* MnTe (manganese monotelluride) (space group P6₃/mmc), under biaxial strain of +3% in the (112̄0) plane: PBEsol a-axis lattice constant 4.043 Å, density 6.888 g/cc, ⟨dNN⟩ 2.788 Å, minimum first-shell distance around Mn 2.788 Å, relative change in the (112̄0) interplanar spacing -1.847 %; vs observed: unstrained MnTe (hexagonal, P63/mmc): density = 6 g/cm³ (298 K); unstrained MnTe (α, NiAs type, P63/mmc): a = 4.13, c = 6.672 Å (175 K)
* V₂CN (space group P4/mmm): LDA volume 8.5 Å^3/atom
* Ti₂HfCN₂ (space group Imm2): PET-OMAD-S (machine-learned potential) formation energy -1.65 eV/atom
* alpha-trisilicon tetranitride (space group P31c), under uniaxial strain of -1% in the [0001] direction: GFN1-xTB (tight binding) strain energy Es 0.940 meV/atom, σ_uniaxial (tensile > 0) -2.733 GPa